Formula	Functional	Remark	Segregation energy from its most stable site in bulk Ru (negative if bound) [eV]
Y diffusing along the (10-12)[1-210] STGB of hcp Ru	r²SCAN	this method missed its lab check	-1.51